DFT results

With vdW-DF3-opt1, we obtain for Ni$_6$BSn$_2$(111) (space group Fm$\bar{3}$m) (17.4 Å thick) (remark: doubtful: it includes the strain energy of another functional's geometry) a γ$_{surf}$ of 1.49 J/m².
With r2SCAN meta-GGA, we obtain for ordered ZrZnGa$_{0.5}$Al$_{0.5}$(11$\bar{2}$0) (space group P$\bar{6}$m2) (6.4 Å thick) a γ$_{surf}$ of 1.80 J/m².
Calculations on the (001) surface of potassium cyanide (KCN) (space group Pmmn) (21.1 Å thick) with HSE06 hybrid DFT yield a γ$_{surf}$ of 0.30 J/m².
Calculations on Ni$_2$TiSc(110) (space group P4/mmm) (8.5 Å thick) with BEEF-vdW (remark: doubtful: it includes the strain energy of another functional's geometry) yield a γ$_{surf}$ of 1.44 J/m².
Calculations on ordered In$_{0.5}$Ga$_{0.5}$S$_{0.5}$Se$_{0.5}$(110) (space group Pmn2$_1$) (11.8 Å thick) with DFT (PBEsol) (remark: doubtful: the cells may differ in a second way, such as a distortion that only some of them made, so their differences needn't come from the stated change) yield a γ$_{surf}$ of 0.29 J/m².
With HSE06 hybrid DFT, we obtain for SnPb$_5$Te$_6$(010) (space group C2/m) (13.6 Å thick) (remark: doubtful: it includes the strain energy of another functional's geometry) a γ$_{surf}$ of 0.25 J/m².
With DFT (PBEsol), we obtain for ordered Cd$_{0.8}$Hg$_{0.2}$O(100) (space group C2/m) (4.8 Å thick) a γ$_{surf}$ of 1.26 J/m².
Calculations on the (100) surface of Cs3PtO4 (space group I4/mmm) (13.5 Å film) with DFT (PBEsol) yield a γ$_{surf}$ of 0.39 J/m².